First-principles data

We ran a mean-field microkinetic model on rev-vdW-DF2 (worse than guessing on published processes) on the Mo((CH3)3CN)2Cl2/O2 thermal ALD process for Mo on Mo(110) (doses: 10 Pa for 2 s then 100 Pa for 10 s, with 5 s purges) (remark: this model missed its lab check; the model has no sink for the precursor's carbon, so any that stays limits growth; saturation is unsure, as dense layers rebuild the surface; no growth of Mo, with solid MoO2 favoured; that may be false, as this functional puts deposition too far uphill) and found that its net Mo growth per cycle (100 °C) is 0.00 atoms/nm², its net Mo growth per cycle (300 °C) is 0.00 atoms/nm² and its net Mo growth per cycle (400 °C) is 0.00 atoms/nm².